Simulation summary

We ran DFT (r2SCAN) on an In atom (bonded to 6 O; 3.20 Å from the defect) at interstitial H (charge -1; as H on metal; nearest metals Ga at 1.6 Å, Zn at 2.9 Å, Ga at 3.2 Å, In at 3.2 Å and Ga at 3.3 Å) in InGaZnO$_4$ in the amorphous phase (remark: not checked against measurements; a learned potential made the glass; usually not the lowest form at this charge; without the cell's charged background, about 0.2 eV higher per unit of positive charge; with the core hole its sign may differ) and found that its initial-state In 1s core-level binding energy shift relative to the In average in the defect-free film is 0.07 eV and its initial-state ΔBE(In 1s) vs. the same atom without the defect is -0.09 eV.